DFT results

[r2SCAN] Ag₂Cd₂I₃Cl₃ (space group Cm, No. 8): formation energy from the elements = -0.84 eV/atom
[PET-MAD-S 1.6 (machine-learned potential)] Rb₂Cd₂F₄BrCl (space group I4mm, No. 107): formation energy from the elements = -2.34 eV/atom
[r2SCAN] SnZrGe₂O₇ (space group C2, No. 5): formation energy from the elements = -2.19 eV/atom
[PBEsol] Ti₃N (space group P6₃22, No. 182): formation energy from the elements = -1.08 eV/atom